LDA run on Nb₄TaC₂N₃ in No. 6 (remark: doubtful: it includes the strain energy of another functional's geometry) finished: energy of mixing from Nb4TaN5 and Nb4TaC5 in the Amm2 structure = -37.20 meV/atom